formula & symmetry & system & functional & (0/-) thermodynamic transition level above the valence band edge [eV] & (0/-) thermodynamic transition level below the conduction band edge [eV] \\
\hline
MgHg3Se4 & P-43m & Li on Hg's site & r2SCAN+rVV10 with HSE06 band edges & 0.03 & 0.74 \\